F$_6$MoSr [No. 148] was studied in PBEsol+DMFT, where its largest lasting moment of a d shell in the paramagnet equals 1.852 μB and its largest instantaneous moment of a d shell equals 2.077 μB.
Within PBEsol+DMFT, FeRuScTa [No. 216] is found to have a largest lasting moment of a d shell in the paramagnet of 0.164 μB and a largest instantaneous moment of a d shell of 1.697 μB.
The (110) facet of AuFeSb$_4$ [No. 10] (6.3 Å thick) was studied in PBEsol+DMFT, where its largest lasting moment of a d shell in the paramagnet equals 0.376 μB, its largest instantaneous moment of a d shell equals 1.756 μB and its mass enhancement of the quasiparticles equals 1.289.
Within PBEsol+DMFT, an aluminum substitutional on zinc in Mn$_4$N$_3$Zn [No. 194] (16.7% Al doping) is found to have a largest lasting moment of a d shell in the paramagnet of 2.870 μB and a largest instantaneous moment of a d shell of 3.204 μB.
Within PBEsol+DMFT, the (010) surface of Cs2AgCuO4 [Amm2] (7.8 Å film) is found to have a largest lasting moment of a d shell in the paramagnet of 0.022 μB and a largest instantaneous moment of a d shell of 0.828 μB.
Within PBEsol+DMFT, BiSe$_2$Ti [No. 187] is found to have a largest lasting moment of a d shell in the paramagnet of 0.380 μB, a largest instantaneous moment of a d shell of 1.567 μB and a mass enhancement of the quasiparticles of 1.307.
A neutral vacant aluminum site (12-fold site) in Al$_5$IrTi [No. 123] (28-site supercell) was studied in PBEsol+DMFT, where its largest lasting moment of a d shell in the paramagnet equals 0.203 μB and its largest instantaneous moment of a d shell equals 1.671 μB.
Within PBEsol+DMFT, Ag substituting for Cu in Mg4CuO5 [I4/mmm] (1 in 5) is found to have a largest lasting moment of a d shell in the paramagnet of 0.824 μB and a largest instantaneous moment of a d shell of 0.965 μB.
CrN [I4/mmm] was studied in PBEsol+DMFT, where its largest lasting moment of a d shell in the paramagnet equals 2.738 μB and its largest instantaneous moment of a d shell equals 2.970 μB.
Within PBEsol+DMFT, O substituting for N (site 2 of 4) in Ta2WMo3N4 [P4mm] (1 in 16) is found to have a largest lasting moment of a d shell in the paramagnet of 0.085 μB and a largest instantaneous moment of a d shell of 1.696 μB.
Cu2Sb-type manganese aluminum germanide was studied in PBEsol+DMFT, where its largest lasting moment of a d shell in the paramagnet equals 1.790 μB and its largest instantaneous moment of a d shell equals 2.479 μB.
Within PBEsol+DMFT, the (10$\bar{1}$0) facet of Al$_3$TiZr$_2$ [No. 194] (4.7 Å thick) is found to have a largest lasting moment of a d shell in the paramagnet of 0.343 μB, a largest instantaneous moment of a d shell of 1.690 μB and a mass enhancement of the quasiparticles of 1.101.
Within PBEsol+DMFT, a neutral vacant barium site in BaFeNiP$_2$ [No. 5] (30-site supercell) is found to have a largest lasting moment of a d shell in the paramagnet of 0.925 μB and a largest instantaneous moment of a d shell of 1.953 μB.
Within PBEsol+DMFT, CoMnPt$_6$ [No. 123] (remark: not the ground state) is found to have a largest lasting moment of a d shell in the paramagnet of 4.010 μB and a largest instantaneous moment of a d shell of 4.114 μB.
A neutral O vacancy (site 1 of 4) in Mg2CuAs2O8 [P-1] (26-atom cell) was studied in PBEsol+DMFT, where its largest lasting moment of a d shell in the paramagnet equals 0.865 μB and its largest instantaneous moment of a d shell equals 0.943 μB.
Fe substituting for Co (site 4 of 4) in Co7Cu [R-3m] (14.3% Fe) was studied in PBEsol+DMFT, where its largest lasting moment of a d shell in the paramagnet equals 1.873 μB and its largest instantaneous moment of a d shell equals 2.422 μB.
Within PBEsol+DMFT, the (100) surface of LaCoBN [P4/nmm] (9.2 Å film) is found to have a largest lasting moment of a d shell in the paramagnet of 0.221 μB, a largest instantaneous moment of a d shell of 1.424 μB and a mass enhancement of the quasiparticles of 1.254.
Within PBEsol+DMFT, a gallium substitutional on manganese in manganese ditelluride [No. 164] (on 1 of 9 sublattice sites) is found to have a largest lasting moment of a d shell in the paramagnet of 3.275 μB and a largest instantaneous moment of a d shell of 3.478 μB.
CuMnTi$_4$ [No. 123] was studied in PBEsol+DMFT, where its largest lasting moment of a d shell in the paramagnet equals 0.419 μB and its largest instantaneous moment of a d shell equals 1.869 μB.
Within PBEsol+DMFT, Ba2CoMoO6 [Fm-3m] is found to have a largest lasting moment of a d shell in the paramagnet of 2.839 μB and a largest instantaneous moment of a d shell of 2.877 μB.
A neutral Mg-on-Cr antisite in Mg2Cr3GaS8 [R-3m] (28-atom cell) was studied in PBEsol+DMFT (remark: not the ground state), where its largest lasting moment of a d shell in the paramagnet equals 3.097 μB and its largest instantaneous moment of a d shell equals 3.312 μB.
Within PBEsol+DMFT, N$_5$Nb$_2$Ta$_3$ [No. 187] is found to have a largest lasting moment of a d shell in the paramagnet of 0.079 μB and a largest instantaneous moment of a d shell of 1.570 μB.
Within PBEsol+DMFT, a copper substitutional on tin in Ruddlesden-Popper barium orthostannate [No. 139] (on 1 of 5 sublattice sites) is found to have a largest lasting moment of a d shell in the paramagnet of 0.422 μB and a largest instantaneous moment of a d shell of 0.966 μB.
Within PBEsol+DMFT, FeMn$_3$Ni$_6$Pt$_2$ [No. 25] is found to have a largest lasting moment of a d shell in the paramagnet of 3.561 μB and a largest instantaneous moment of a d shell of 3.722 μB.